{"compound": "Li18Cd11Sn9AsHS39", "space_group": "P1", "system": "(-111) facet", "method": "r²SCAN", "surface energy [J/m2]": 0.27}
{"compound": "Fe2TaSi", "space_group": "Fm-3m", "method": "r²SCAN", "shear modulus [GPa]": 116, "Young's modulus [GPa]": 295}
{"compound": "Ni3Pd4", "space_group": "C2/m", "method": "r²SCAN", "formation energy [eV/atom]": 0.03}
{"compound": "Ag16B15NO32", "space_group": "P1", "method": "r2SCANh", "net magnetic moment [μB/atom]": 0.00}
{"compound": "γ-InSe", "method": "DD-r2SCANH with spin-orbit coupling", "excess of the least direct gap over the band gap by DD-r2SCANH [eV]": 0.00}
{"compound": "PtCuBe4", "space_group": "F-43m", "method": "MS2", "density [g/cm³]": 8.79, "states at Fermi level [per eV per atom]": 0.22}
{"compound": "HfTi2Hg2C2", "space_group": "R-3m", "method": "r²SCAN", "density [g/cm³]": 10.93, "energy above competing phases [meV/atom]": -8, "cohesive energy [eV/atom]": 5.27, "states at Fermi level [per eV per atom]": 0.26}
{"compound": "KSbTe2", "space_group": "R-3m", "method": "r²SCAN", "bulk modulus [GPa]": 29}
{"compound": "Mg2RuCl6", "space_group": "C2/m", "method": "r²SCAN", "volume [Å³/atom]": 22.4}
{"compound": "Y2O3", "space_group": "R-3c", "method": "HSE", "theoretical least direct gap [eV]": 6.16, "measured": "Y2O3 (Ia-3): band gap 5.7 eV"}
{"compound": "Zr6PtCd", "space_group": "Pm-3", "method": "r²SCAN", "density [g/cm³]": 8.41, "energy above competing phases [meV/atom]": 34, "cohesive energy [eV/atom]": 5.44, "states at Fermi level [per eV per atom]": 1.18}
{"compound": "K2PbTi2O6", "space_group": "I4/mmm", "method": "r2SCAN+rVV10", "bulk modulus [GPa]": 96}
{"compound": "Pd2AgAs6", "space_group": "Pca2_1", "method": "r²SCAN", "density [g/cm³]": 7.47, "energy above competing phases [meV/atom]": 83, "cohesive energy [eV/atom]": 3.29, "states at Fermi level [per eV per atom]": 0.24}
{"compound": "double perovskite Cs2NaBiCl6", "system": "(210) facet", "method": "r2SCAN+rVV10", "surface energy [J/m2]": 0.32}
{"compound": "CrSeS", "space_group": "Imma", "system": "(110) surface", "method": "r²SCAN", "surface energy [J/m2]": 0.37}
{"compound": "perovskite-type YRh3B", "space_group": "Pm-3m", "method": "GGA-PBEsol", "formation energy [eV/atom]": -0.78}
{"compound": "Cr3B2", "space_group": "Cmmm", "method": "r²SCAN", "volume [Å³/atom]": 9.1}
{"compound": "Sc31GaSe32S16", "space_group": "C2/m", "system": "(131) facet", "method": "r²SCAN", "surface energy [J/m2]": 0.51}
{"compound": "Li3Ag4CuCd4In8S20", "space_group": "I-4", "method": "r²SCAN", "density [g/cm³]": 4.38, "energy above competing phases [meV/atom]": 26, "cohesive energy [eV/atom]": 3.34}
{"compound": "MgIn4ON4", "space_group": "Pmn2_1", "system": "start: HSE06", "method": "G0W0@HSE06", "least direct gap by G0W0 from HSE06 [eV]": 1.11, "excess of the least direct gap over the band gap by G0W0 from HSE06 [eV]": 0.00}
{"compound": "PdTi15Sn4O40", "space_group": "P-1", "system": "(011) surface", "method": "r²SCAN", "surface energy [J/m2]": 1.10}
{"compound": "Tl2TiO3", "space_group": "Cmcm", "system": "(310) surface", "method": "r²SCAN", "remark": "perhaps lowered by a distortion", "surface energy [J/m2]": 0.20}
{"compound": "Be2Ga5P5Se2", "space_group": "Pmn2_1", "method": "HSE", "theoretical least direct gap [eV]": 2.25, "density [g/cm³]": 4.13, "energy above competing phases [meV/atom]": 22}
{"compound": "NaSr15Ir8Ta8O48", "space_group": "R3", "system": "(0001) facet", "method": "r²SCAN", "surface energy [J/m2]": 1.58}
{"compound": "Cs11La13N2Se6S17", "space_group": "Pm", "method": "r²SCAN", "shear modulus [GPa]": 20, "Young's modulus [GPa]": 51}
{"compound": "Ta2NiOs2Rh", "space_group": "Pmma", "method": "GGA-PBEsol", "formation energy [eV/atom]": -0.33}
{"compound": "Ni26Rh2Pd6Pt43Zn", "space_group": "P3", "method": "r²SCAN", "remark": "the magnetic order is undecided", "net magnetic moment [μB/atom]": 0.01}
{"compound": "CuMg4O5", "space_group": "P-1", "method": "r2SCAN+U", "formation energy [eV/atom]": -2.57}
{"compound": "β-MnO2", "system": "(110) facet", "method": "HSE06, as a correction to r2SCAN+rVV10", "ionisation energy by HSE06 [eV]": 8.76, "electron affinity by HSE06 at the most stable face [eV]": 6.57, "measured": "MnO2 (β, P42/mnm): electron affinity 5.29 eV (pyrolytic, high vacuum after heat treatment)"}
{"compound": "V8Ru4Pd3", "space_group": "I4/mmm", "method": "r²SCAN", "formation energy [eV/atom]": -0.27}
{"compound": "Hf8Zr8C12F9", "space_group": "P-3m1", "method": "r²SCAN", "volume [Å³/atom]": 12.9}
{"compound": "CuAu-type NiPt", "method": "r²SCAN", "volume [Å³/atom]": 13.1}